β-PdCu, magnesium-on-palladium substitution (Mg_Pd), substitution level 1/16 by HSE → DOS near E_F (about ±0.4 eV) 0.217 states/eV per atom